First-principles data

Within optB88-vdW//rev-vdW-DF2, CO(ad) → C(ad) + O(ad) on Ru(0001) (CO precoverage: 5.9 nm⁻²) (slab area 1.02 × 10⁻¹⁴ cm² per cell) (remark: not checked against measurements) is found to have a surface reaction energy ΔE, each adsorbate in its own cell of 0.01 eV. The reaction [S]* + Mo(CO)6 → [S]Mo(CO)5* + CO at a full inhibitor layer of hexanethiol (bound by HexSH → C6H13* + S* + ½ H2; 2.6 per nm²) on Mo(110) (clean surface) (1.54 nm² of surface per supercell) was studied in rev-vdW-DF2//r²SCAN+rVV10 (remark: not checked against measurements; the separated products may be too high), where its reaction energy between isolated reactants and isolated products equals 0.24 eV.